Calculated properties

formula	space group	system	theory	calculated bandgap energy [eV]
In<sub>3</sub>Al<sub>2</sub>P<sub>3</sub>As<sub>2</sub>	R3m	(0001) plane strained biaxially by -1.2%	TPSS	0.83
caesium silver indium chloride double perovskite	Fm-3m	-	HSE06	2.26